Simulation summary

With MACE-MPA-0 (machine-learned potential), we obtain for monoclinic Al₂InB₃N₆ (space group #8) (remark: doubtful: the cell and its end members may not have kept one structure) an energy of mixing from InAl5N6 and InB5N6 in the Cm structure of 263.3 meV/atom. With DFT-PBE, we obtain for monoclinic Al₄InBN₆ (space group #8) (remark: doubtful: it includes the strain energy of another functional's geometry) an energy of mixing from InAl5N6 and InB5N6 in the Cm structure of 105.6 meV/atom.